Q: What does LDA give for PtAu3(100) surface (space group I4/mmm, #139) (t_film = 8.2 Å)?
A: The density of states within about 0.2 eV of the Fermi level is 0.335 states/eV per atom.

Q: What does v2-sregTM give for a (11-20) film of IrRhZn4Si2 (about 8 Å thick, with Pt for the outermost Ir)?
A: The density of states within about 0.2 eV of the Fermi level is 0.201 states/eV per atom.

Q: What does r2SCAN give for Au13Cu2(110) surface (space group P-1, #2) (t_film = 7.9 Å)?
A: The density of states within about 0.2 eV of the Fermi level is 0.269 states/eV per atom.

Q: What does HISS give for an isolated sheet of HfTaS2Se2 (space group C2/m, #12) (1 monolayer)?
A: The density of states within about 0.2 eV of the Fermi level is 0.331 states/eV per atom.

Task: estimate the r2SCAN result for FeCo6Ni2 (space group Immm, #71).
Answer: density of states within about 0.2 eV of the Fermi level 0.898 states/eV per atom, spin polarisation near the Fermi level -69.60 % and largest spin moment on one atom 2.948 μB

Task: estimate the HSEsol result for IrSn4(100) surface (space group P4/nbm, #125) (t_film = 9.5 Å) (remark: doubtful).
Answer: density of states within about 0.2 eV of the Fermi level 0.506 states/eV per atom

Q: What does LDA (VWN) give for CrIr(101) surface (space group P4/mmm, #123) (t_film = 10.7 Å)?
A: The density of states within about 0.2 eV of the Fermi level is 1.187 states/eV per atom and the largest spin moment on one atom is 0.003 μB.

Task: estimate the LDA result for MgHf2In3(110) surface (space group P4/mmm, #123) (t_film = 6.6 Å) (remark: doubtful).
Answer: density of states within about 0.2 eV of the Fermi level 0.795 states/eV per atom

Q: What does LDA give for Ta5Mo (space group P-3m1)?
A: The density of states within about 0.2 eV of the Fermi level is 1.091 states/eV per atom.

Task: estimate the BEEF-vdW result for NiAu4Cu5 (space group P4/mmm, #123).
Answer: density of states within about 0.2 eV of the Fermi level 0.352 states/eV per atom

Q: What does r2SCAN give for MgLaPdSi2 (space group I-4m2, #119)?
A: The density of states within about 0.2 eV of the Fermi level is 0.248 states/eV per atom.

Task: estimate the PBEsol result for YZrN2(110) surface (space group P4/mmm, #123) (t_film = 7.0 Å).
Answer: density of states within about 0.2 eV of the Fermi level 0.166 states/eV per atom

Q: What does PBEsol give for CaAu2GaAl (space group P4/nmm, #129)?
A: The density of states within about 0.2 eV of the Fermi level is 0.431 states/eV per atom, the shear modulus (Hill average) is 21.08 GPa, the Young's modulus (Hill average) is 58.59 GPa, the elastic constant C11 is 110.4 GPa, the elastic constant C12 is 64.02 GPa and the elastic constant C13 is 83.64 GPa.

Task: estimate the PBEsol result for the (100) surface of Fe7Co (space group I4/mmm) (5.9 Å film).
Answer: density of states within about 0.2 eV of the Fermi level 0.934 states/eV per atom, spin polarisation near the Fermi level -39.98 % and largest spin moment on one atom 2.689 μB

Task: estimate the HSE06 result for a slab model of the (100) surface of Co3PtNi2 (thickness ≈ 11 Å, indices referred to the ordered cell).
Answer: density of states within about 0.2 eV of the Fermi level 0.317 states/eV per atom, spin polarisation near the Fermi level -21.54 % and largest spin moment on one atom 2.202 μB

Q: What does HSE06 give for V3Rh2(101) surface (space group I4/mmm, #139) (t_film = 8.6 Å)?
A: The density of states within about 0.2 eV of the Fermi level is 0.537 states/eV per atom.